We ran r²SCAN on a (110)-oriented surface of Li2CuSn [Fm-3m, No. 225] and found that its surface formation energy is 0.53 J m⁻².

When a (010)-oriented surface of HfZrO [P2_1/c, No. 14] is calculated with r²SCAN, the surface formation energy is 1.92 J m⁻².

When a (100)-oriented surface of Ho3Te2 [Pnma, No. 62] is calculated with r²SCAN, the surface formation energy is 0.77 J m⁻².

When the (211) surface of Mo3Al2C [P4132] is calculated with r²SCAN, the surface formation energy is 2.29 J m⁻².